## GaAlS3 [Cm]
PET-MAD-S 1.6 (machine-learned potential) results
bulk modulus B: 77 GPa